First-principles data

compound, symmetry, functional, N(EF) [per eV per atom]
InLa₅Te₄, "I4/m, no. 87", r2SCAN+rVV10, 0.45
AuNiO₂, "R3̄m, no. 166", r2SCAN+U, 0.55